DFT results

Compound & Symmetry & Case & Functional & Result \\
\hline
tetragonal CuBSe2 (110) covered by rock-salt MgO (100) & - & - & r²SCAN+rVV10 & work of separation 0.290 J/m²; shortest distance across 2.89 Å; interface dipole -0.160 eV \\
zirconium indium silicide (Zr4InSi4) & Immm, #71 & (001)-oriented surface & r²SCAN & surface energy 0.85 J/m² \\
HfSiS/ML GeS contact & - & - & r²SCAN+rVV10 & unrelaxed work of separation 0.323 J/m²; spacing 3.09 Å; work function of the contact 4.69 eV; change of vacuum level on adding the sheet -0.140 eV \\
hafnium titanium carbide (HfTi4C5) & I4/mmm, #139 & partner: MgO(001) & r²SCAN+rVV10 & work of adhesion to MgO(001) by r2SCAN+rVV10 2.33 J/m² \\